Computed values

| Formula | Space group | Method | Surface energy σ [J/m^2] |
|---|---|---|---|
| Ta2NiRu(2 2 1) | No. 63 | DFT-r2SCAN | 2.41 |
| Rb3LaIrO6(11-20) | No. 167 | DFT-r2SCAN | 0.33 |